Simulation summary

Compound  Space group  Functional  Remark  Result
In6P5As  Cm, monoclinic  GFN1-xTB (tight binding)  -  isotropic shear modulus μ (Hill approximation) 23.61 GPa; aggregate Young's modulus Y (VRH) 63.20 GPa; ν_VRH 0.338; calculated Vickers hardness (empirical relation) 3.566 GPa; vL (polycrystal) 4.514 km s⁻¹; vt (polycrystal) 2.232 km s⁻¹
ordered Ta0.5Nb0.5N  Imm2, orthorhombic  MACE-MPA-0 (machine-learned potential)  without LO-TO splitting  highest phonon wavenumber at q = 0 (without LO–TO splitting) 509 cm-1